DFT results

r²SCAN predicts that Hf2TiBi2 (space group Cmc2_1) has a number of electrons in occupied 6p states per Bi atom of 3.6 and an occupied Bi 6p band centre relative to EF of -3.47 eV. r²SCAN gives ScHfZnAl (space group F-43m) a number of electrons in occupied 3d states per Sc atom of 2.0, an occupied Sc 3d band centre relative to EF of -1.80 eV, a number of electrons in occupied 5d states per Hf atom of 3.4, an occupied Hf 5d band centre relative to EF of -2.06 eV, a number of electrons in occupied 3d states per Zn atom of 9.9 and an occupied Zn 3d band centre relative to EF of -7.48 eV. r²SCAN predicts that La3Y2Ag3 (space group Immm) has a number of electrons in occupied 5d states per La atom of 2.3, an occupied La 5d band centre relative to EF of -1.51 eV, a number of electrons in occupied 4f states per La atom of 0.1, an occupied La 4f band centre relative to EF of -1.34 eV, a number of electrons in occupied 4d states per Y atom of 2.1 and an occupied Y 4d band centre relative to EF of -0.90 eV. r2SCAN+U predicts that Ba2VO4 (space group P2_1/c) has a number of electrons in occupied 5p states per Ba atom of 5.9, an occupied Ba 5p band centre relative to the VBM of -13.24 eV, a number of electrons in occupied 3d states per V atom of 3.1, an occupied V 3d band centre relative to the VBM of -4.36 eV, a number of electrons in occupied 2p states per O atom of 5.1 and an occupied O 2p band centre relative to the VBM of -4.33 eV. r²SCAN gives ScNb2Mn9 (space group C2/m) a number of electrons in occupied 3d states per Sc atom of 1.9, an occupied Sc 3d band centre relative to EF of -1.67 eV, a number of electrons in occupied 4d states per Nb atom of 4.5, an occupied Nb 4d band centre relative to EF of -1.95 eV, a number of electrons in occupied 3d states per Mn atom of 5.7 and an occupied Mn 3d band centre relative to EF of -2.96 eV. r2SCAN+rVV10 predicts that C12H8N6O2S2 (space group P-1) has a number of electrons in occupied 2p states per N atom of 3.3, an occupied N 2p band centre relative to the VBM of -5.35 eV, a number of electrons in occupied 3p states per S atom of 3.1 and an occupied S 3p band centre relative to the VBM of -5.05 eV. r²SCAN predicts that La4Zn5Ge6 (space group Cmc2_1) has a number of electrons in occupied 4s states per Ge atom of 1.5, an occupied Ge 4s band centre relative to EF of -8.53 eV, a number of electrons in occupied 4p states per Ge atom of 3.3 and an occupied Ge 4p band centre relative to EF of -2.42 eV. r2SCAN+rVV10 gives DyAgTe2 (space group P-42_1m) a number of electrons in occupied 4d states per Ag atom of 9.9, an occupied Ag 4d band centre relative to the VBM of -4.12 eV, a number of electrons in occupied 5d states per Dy atom of 2.0, a number of electrons in occupied 5s states per Te atom of 1.7, an occupied Te 5s band centre relative to the VBM of -11.09 eV and a number of electrons in occupied 5p states per Te atom of 4.6. r²SCAN predicts that Ti2Ga3 (space group Fdd2) has a number of electrons in occupied 3d states per Ti atom of 3.0, an occupied Ti 3d band centre relative to EF of -1.39 eV, a number of electrons in occupied 4s states per Ga atom of 1.1, an occupied Ga 4s band centre relative to EF of -6.68 eV, a number of electrons in occupied 4p states per Ga atom of 2.3 and an occupied Ga 4p band centre relative to EF of -3.49 eV. r²SCAN predicts that BaCuTiSe3 (space group Cmcm) has a number of electrons in occupied 5p states per Ba atom of 6.0, an occupied Ba 5p band centre relative to the VBM of -13.56 eV, a number of electrons in occupied 3d states per Cu atom of 9.7, an occupied Cu 3d band centre relative to the VBM of -2.59 eV, a number of electrons in occupied 3d states per Ti atom of 2.7 and an occupied Ti 3d band centre relative to the VBM of -2.08 eV. r²SCAN gives YAg2Ge2 (space group I4/mmm) a number of electrons in occupied 4d states per Y atom of 2.1, an occupied Y 4d band centre relative to EF of -2.68 eV, a number of electrons in occupied 4d states per Ag atom of 9.8, an occupied Ag 4d band centre relative to EF of -5.58 eV, a number of electrons in occupied 4s states per Ge atom of 1.4 and an occupied Ge 4s band centre relative to EF of -9.38 eV. r2SCAN+U gives U(PO4)(OH) (space group Cmce) a number of electrons in occupied 6d states per U atom of 1.4, an occupied U 6d band centre relative to the VBM of -5.33 eV, a number of electrons in occupied 5f states per U atom of 2.6, an occupied U 5f band centre relative to the VBM of -0.87 eV, a number of electrons in occupied 1s states per H atom of 0.3 and an occupied H 1s band centre relative to the VBM of -6.77 eV.